Calculated properties

We ran DFT (LDA) on NiPtCoFe3 (P3m1) and found that its largest atomic spin magnetic moment is 2.511 μB.
When Ga3InO6 (Cm) (+1.5% [010] uniaxial strain) is calculated with GFN1-xTB (tight binding), the cell volume per atom is 11.9 Å^3/atom.
We ran DFT (r2SCAN) on Ga2Sc8BiYN12 (C2/m) and found that its mass density is 5.617 g/cc, its average distance from each atom to its closest neighbor is 2.216 Å, its lattice parameter along the a axis is 9.167 Å, its b lattice parameter is 9.153 Å, its c-axis length is 7.175 Å and its conventional-cell β is 108.6 degrees.
We ran r2SCAN+D4 on B2 ErZn (Pm-3m) (-2% uniaxial strain along [110]) and found that its cell volume per atom is 21.4 Å^3/atom.